Simulation summary

- CaZrPt2Ga2 [P-3m1]: r2SCAN meta-GGA mean Bader atomic volume of calcium 14.0 Å3, mean Bader atomic volume of zirconium 13.3 Å3, mean Bader atomic volume of platinum 27.6 Å3, mean Bader atomic volume of gallium 17.2 Å3
- Ba2PtGe3 [Fmmm]: r2SCAN meta-GGA mean Bader atomic volume of barium 27.7 Å3, mean Bader atomic volume of platinum 30.0 Å3, mean Bader atomic volume of germanium 25.9 Å3
- hexagonal IrRe [P-6m2]: r2SCAN meta-GGA mean Bader atomic volume of rhenium 13.7 Å3, mean Bader atomic volume of iridium 15.0 Å3
- Sc4NiIr3 [I4/mmm]: r2SCAN meta-GGA mean Bader atomic volume of scandium 9.8 Å3, mean Bader atomic volume of nickel 17.6 Å3, mean Bader atomic volume of iridium 24.8 Å3
- tetragonal RhCoSrGe2 [I-4m2]: r2SCAN meta-GGA mean Bader atomic volume of strontium 17.8 Å3, mean Bader atomic volume of cobalt 14.5 Å3, mean Bader atomic volume of rhodium 19.9 Å3, mean Bader atomic volume of germanium 19.8 Å3
- orthorhombic PdNiMg2Ge2 [Ibam]: r2SCAN meta-GGA mean Bader atomic volume of magnesium 6.5 Å3, mean Bader atomic volume of nickel 14.4 Å3, mean Bader atomic volume of palladium 19.9 Å3, mean Bader atomic volume of germanium 26.3 Å3
- monoclinic GeOF2 [P21]: r2SCAN+rVV10 mean Bader atomic volume of germanium 7.4 Å3, mean Bader atomic volume of oxygen 15.7 Å3, mean Bader atomic volume of fluorine 15.2 Å3
- rhombohedral Mn3Rb2CsCl9 [R-3m]: r2SCAN+U+rVV10 mean Bader atomic volume of cesium 34.9 Å3, mean Bader atomic volume of rubidium 28.9 Å3, mean Bader atomic volume of manganese 10.9 Å3, mean Bader atomic volume of chlorine 30.2 Å3
- monoclinic PaScSr2O6 [P21/c]: r2SCAN meta-GGA mean Bader atomic volume of strontium 16.7 Å3, mean Bader atomic volume of scandium 8.4 Å3, mean Bader atomic volume of protactinium 15.3 Å3, mean Bader atomic volume of oxygen 14.7 Å3
- orthorhombic Cu5Pt2Ge [Pbam]: r2SCAN meta-GGA mean Bader atomic volume of platinum 17.9 Å3, mean Bader atomic volume of copper 10.9 Å3, mean Bader atomic volume of germanium 12.7 Å3
- tetragonal Ir3CoV4 [I4/mmm]: r2SCAN meta-GGA mean Bader atomic volume of vanadium 9.3 Å3, mean Bader atomic volume of cobalt 12.7 Å3, mean Bader atomic volume of iridium 18.8 Å3
- calcite-type InBO3: r2SCAN meta-GGA mean Bader atomic volume of indium 11.3 Å3, mean Bader atomic volume of boron 1.5 Å3, mean Bader atomic volume of oxygen 13.2 Å3